Calculated properties

formula  space group  method  ε′(633 nm)  imaginary part of the dielectric function at 633 nm
Br2 O1 Pa1  R3m  r2SCAN+rVV10  3.8  0.04
Ag2 Cu2 La1  I4/mmm  DFT-r2SCAN  -9.8  8.9
Hf1 Ir1 Pd1 Zn1  F-43m  DFT-r2SCAN  -3.0  11
Al1 Ge1 Sr2  Amm2  DFT-r2SCAN  3.9  16